Computed values

When a (001)-oriented surface of MnP-type NiSi (8.3-Å-thick slab) is calculated with r2SCAN meta-GGA, the density of states within about 0.2 eV of the Fermi level is 0.435 states/eV per atom.

We ran DFT (PBEsol) on a (0001)-oriented surface of Au₂Ga₂Sb (P6₃/mmc) (19.2-Å-thick slab) (remark: doubtful) and found that its density of states within about 0.2 eV of the Fermi level is 0.274 states/eV per atom.

We ran r2SCAN meta-GGA on SnGe (P63mc) and found that its density of states within about 0.2 eV of the Fermi level is 0.016 states/eV per atom.

When a (100)-oriented surface of Hf₂RuSi₂ (P4/mbm) (12.5-Å-thick slab) is calculated with r2SCAN+SOC, the density of states within about 0.2 eV of the Fermi level is 0.535 states/eV per atom.

We ran HSE12s on a (110)-oriented surface of HgSb₂ (I4₁/amd) (6.2-Å-thick slab) (remark: doubtful) and found that its density of states within about 0.2 eV of the Fermi level is 0.483 states/eV per atom.

We ran HSE06 hybrid DFT on a (101̄0)-oriented surface of RhIn₂ (P6̄2m) (6.4-Å-thick slab) (remark: doubtful) and found that its density of states within about 0.2 eV of the Fermi level is 0.552 states/eV per atom.

When the (100) surface of Mn2ZrGe2 (I4/mmm) (5.6 Å film) is calculated with r2SCAN meta-GGA (remark: doubtful), the density of states within about 0.2 eV of the Fermi level is 0.607 states/eV per atom.

We ran vdW-DF-cx on the (101) surface of Ti5AlSb2 (I4/mcm) (4.6 Å film) and found that its density of states within about 0.2 eV of the Fermi level is 1.479 states/eV per atom.

When a (110)-oriented surface of TaNb₄Mo₅ (P4/mmm) (9.0-Å-thick slab) is calculated with HSE06 hybrid DFT (remark: doubtful), the density of states within about 0.2 eV of the Fermi level is 0.702 states/eV per atom.

When a (010)-oriented surface of TiMo₈ (C2/m) (4.4-Å-thick slab) is calculated with HSE06 hybrid DFT, the density of states within about 0.2 eV of the Fermi level is 0.727 states/eV per atom.

When the (100) surface of Ir3Pt (I4/mmm) (3.8 Å film) is calculated with r2SCAN+SOC, the density of states within about 0.2 eV of the Fermi level is 1.653 states/eV per atom.

We ran N12 on a nanosheet of TaMoS₂Se₂ (P2/m) (1-layer) and found that its density of states within about 0.2 eV of the Fermi level is 0.536 states/eV per atom.

When a (101̄0)-oriented film of Ca₂YGa₆ (approximately 13 Å in thickness, {11-20}-oriented in the parent hexagonal frame, strontium in place of the outermost calcium) is calculated with HSE06 hybrid DFT, the density of states within about 0.2 eV of the Fermi level is 0.399 states/eV per atom.

We ran HISS on a (001)-oriented surface of Sc₂GaSn₃ (I4₁/amd) (22.6-Å-thick slab) and found that its density of states within about 0.2 eV of the Fermi level is 0.409 states/eV per atom.

When Ag₇Al (I4/mmm) is calculated with DFT (PBEsol), the density of states within about 0.2 eV of the Fermi level is 0.264 states/eV per atom, the shear modulus (Hill average) is 37.03 GPa, the Young's modulus (Hill average) is 100.7 GPa, the elastic constant C11 is 146.2 GPa, the elastic constant C12 is 106.2 GPa and the elastic constant C13 is 106.2 GPa.

We ran HISS on the (110) surface of Ta2Ru3IrAl2 (P4mm) (10.8 Å film) and found that its density of states within about 0.2 eV of the Fermi level is 0.256 states/eV per atom.